First-principles data

Q: What does v2-sregTM give for a neutral Ru vacancy (VRu) (site 2 of 2) in Ti8Ru3Pd (P4/mmm) (48-atom host supercell)?
A: The density of states within about 0.4 eV of the Fermi energy is 0.920 states/eV per atom.

Q: What does DFT-HSE06 give for a Sb-for-Si substitution (SbSi) (site 2 of 4) in TiNi3Si8 (C2/m) (site fraction 1/24)?
A: The density of states within about 0.4 eV of the Fermi energy is 0.334 states/eV per atom.

Q: What does r²SCAN+D3(BJ)+SOC give for a neutral Sb interstitial (Sb_i) in Ca2MgPd3Sb4 (P-4m2) (30-atom host supercell)?
A: The density of states within about 0.4 eV of the Fermi energy is 0.332 states/eV per atom.

Task: estimate the DFT-PBEsol result for B2 LaIn.
Answer: density of states within about 0.4 eV of the Fermi energy 0.742 states/eV per atom, G_H 21.37 GPa, Young's modulus E in the Hill approximation 56.64 GPa, single-crystal elastic constant C11 64.37 GPa, single-crystal elastic constant C12 48.93 GPa and single-crystal elastic constant C44 41.00 GPa

Q: What does DFT-r2SCAN give for a neutral Cr vacancy (VCr) (14-fold site) in W4Cr5 (I4/mmm) (27-atom host supercell)?
A: The density of states within about 0.4 eV of the Fermi energy is 0.662 states/eV per atom.

Task: estimate the DFT-PBEsol result for Fe3Se4 (R-3) (remark: doubtful: the average over energy may be far from the value at the Fermi level itself, and can even change the other way).
Answer: density of states within about 0.4 eV of the Fermi energy 0.698 states/eV per atom and spin polarisation in the vicinity of the Fermi level 11.84 %

Q: What does TASK give for a vanadium-for-Pd substitution (site 1 of 2) in D022 TaPd3 (site fraction 1/27)?
A: The density of states within about 0.4 eV of the Fermi energy is 0.391 states/eV per atom, the spin polarisation in the vicinity of the Fermi level is 11.28 %, the total spin magnetic moment of the cell is 4.375 μ_B and the largest on-site spin moment is 2.636 μ_B.

Task: estimate the optPBE-vdW result for Sn substituting for Ga in MgPd2Ga (P63/mmc) (1 in 8).
Answer: density of states within about 0.4 eV of the Fermi energy 0.398 states/eV per atom